Simulation summary

We ran rVV10 on AlCuCOCl4 [P-1, no. 2] (+1% [100] uniaxial strain, lateral dimensions fixed) (remark: without LO-TO splitting) and found that its highest phonon wavenumber at q = 0 (without LO–TO splitting) is 2078 cm-1.